DFT results

Crystal, Symmetry, System, Theory, Remark, Result
Ir2In5, "C2/c, no. 15", "(001) face, 3.8 Å thick film", r²SCAN, -, work function φ 4.09 eV
Zr2GaN, "P6_3/mmc, no. 194", -, r²SCAN, -, D(E) averaged from about 0.4 eV below to about 0.4 eV above EF 0.346 states/eV per atom
In3PSb2, "P-3m1, no. 164", "neutral P-on-Sb antisite (P(Sb)), 24-atom supercell, referenced to the pure elements", HSE06, doubtful: it includes the strain energy of another functional's geometry, energy of formation 0.11 eV
W2CoPt, "I4/mmm, no. 139", "(100) face, 3.8 Å thick film", EV93, -, D(E) averaged from about 0.2 eV below to about 0.2 eV above EF 1.043 states/eV per atom
TaGeTe4, -, freestanding sheet, HSE06, -, work function φ 4.50 eV
Sc2PbZrO6, R3, "Mg substituting for Sc (site 2 of 2), 1 in 8", r²SCAN, -, lattice parameter along the a axis 5.551 Å; unit cell dimension c 14.57 Å; avg. dopant–NN distance (6 neighbors) 2.156 Å; ΔV_atom/V_atom -0.826 %
KLaYMnO5, Imm2, -, r²SCAN, -, D(E) averaged from about 0.4 eV below to about 0.4 eV above EF 0.172 states/eV per atom; spin polarization near EF 100 %; maximum spin magnetic moment on a single atom 3.497 Bohr magnetons
Pd4NiAlP, P4/mmm, "neutral Ni interstitial, 28-atom cell, from the pure elements", r²SCAN, -, energy of formation 1.73 eV
ScCuOS, "P4/nmm, no. 129", "(100) face, 14.4 Å thick film", HISS, "doubtful: the cells may differ in a second way, such as a distortion that only some of them made, so their differences needn't come from the stated change", theoretical smallest direct gap 3.089 eV
Na2CdGeO4, "I-4, no. 82", "neutral Ge-on-Na antisite (Ge(Na)) (site 1 of 2), 40-atom supercell, referenced to the pure elements", r2SCAN+D3(BJ), -, energy of formation 4.17 eV
TaNbN2, Imm2, "Zr substituting for Nb, 11.1% Zr", r²SCAN, -, theoretical largest energy gap near the Fermi level 0.582 eV; theoretical highest occupied to lowest unoccupied eigenvalue gap 0.000 eV
Ti2NiAl3, P63/mmc, "(10-10) surface, 13.2 Å film", PBEsol, -, net spin moment 0.18 μB/atom
pentafluorophenylsilver, "Cmcm, no. 63", "B replacing C (B(C)) (site 1 of 4), 8.33% B doping", HSE06+D3, -, avg. dopant–NN distance (2 neighbors) 1.539 Å; ΔV_atom/V_atom 1.923 %
IrF4, Fdd2, "(100) surface, 7.0 Å film", HSE06, -, net spin moment 0.47 μB/atom
Ba4As, I4/m, -, HSE06, -, D(E) averaged from about 0.4 eV below to about 0.4 eV above EF 0.758 states/eV per atom
ScNi2Ge2, "I4/mmm, no. 139", "Y replacing Sc (Y(Sc)), 1 out of 5", N12, -, D(E) averaged from about 0.4 eV below to about 0.4 eV above EF 0.676 states/eV per atom
Hf4SnS10, "C2/m, no. 12", -, HSE06+D3, -, lattice parameter along the a axis 13.60 Å; b-axis lattice constant 3.619 Å; unit cell dimension c 14.01 Å; mass per unit volume 5.557 g/cm³; mean nearest-neighbor separation 2.522 Å; β (conventional cell) 91.56 deg
BaIn2Ga2, "I4/mmm, no. 139", "(100) face, 7.1 Å thick film", r²SCAN, -, work function φ 3.82 eV
ZnCd5Se3S3, Pm, -, PET-MAD-S 1.6 (machine-learned potential), -, average volume per atom 26.0 Å³/atom
ScAsS, "P4/nmm, no. 129", "neutral vacant S site (Va(S)), 48-atom supercell, referenced to the pure elements", r²SCAN, doubtful, energy of formation 3.71 eV
Mo4S5Se2Te, Pm, "sheet, 3 layers", HSE06+D3, -, theoretical smallest direct gap 1.076 eV
CoNiPtCu4, "C2/c, no. 15", -, PBEsol, -, D(E) averaged from about 0.4 eV below to about 0.4 eV above EF 0.884 states/eV per atom; spin polarization near EF -48.92 %; maximum spin magnetic moment on a single atom 1.711 Bohr magnetons; excess enthalpy over a mechanical mixture of Immm CoPt2Cu4 and Immm CoNi2Cu4 -3.682 meV/atom
NiAgZn4, -, "film with its surfaces parallel to the (100) planes, thickness ≈ 13 Å, indexed as {001} in the underlying tetragonal cell, Cu substituted for the outermost Zn", PBEsol, -, mean nearest-neighbor separation 2.486 Å; vertical distance between the top and bottom atoms 10.95 Å; separation between a replacement atom and the closest atom in the rest of the thin film 2.414 Å
Bi2Sb4Se9, "P-1, no. 2", -, rev-vdW-DF2, -, excess enthalpy over a mechanical mixture of R-3m Bi2Se3 and R-3m Sb2Se3 -0.269 meV/atom
CoAlSi, "F-43m, no. 216", -, PBEsol+DMFT, -, largest local d moment surviving at long times in the paramagnet 0.096 Bohr magnetons; largest instantaneous d-shell moment m_inst 1.289 Bohr magnetons
YRu4Sn6, I-42m, "Bi substituting for Sn (site 1 of 2), 1 in 18", HISS, -, D(E) averaged from about 0.4 eV below to about 0.4 eV above EF 0.380 states/eV per atom
TiV2Pt9, "P4/mmm, no. 123", -, r²SCAN, -, lattice parameter along the a axis 3.908 Å; unit cell dimension c 11.73 Å
Ca2AuGe2, "C2/m, no. 12", "(010) face, 6.6 Å thick film", r²SCAN, -, surface energy γ 1.12 J m-2
Hf2TiGeO8, Cmmm, "Si substituting for Ge, 1 in 4", HSE06, -, theoretical largest energy gap near the Fermi level 3.422 eV; theoretical highest occupied to lowest unoccupied eigenvalue gap 3.422 eV
PtPd2Cu9, P4/mmm, "neutral Cu vacancy (site 2 of 4), 48-atom cell", PBEsol, -, D(E) averaged from about 0.4 eV below to about 0.4 eV above EF 0.435 states/eV per atom
Ba4SrCa3Te8, "R-3m, no. 166", -, PET-MAD-S 1.6 (machine-learned potential), -, bulk modulus B0 35 GPa
Fe4Pt3Pd2, "C2/m, no. 12", -, SevenNet-l3i5 (machine-learned potential), doubtful: it relaxed to a cell whose proportions differ from the given one's by over 8%, lowest zone-centre optic mode frequency (negative when imaginary) 49.71 cm^-1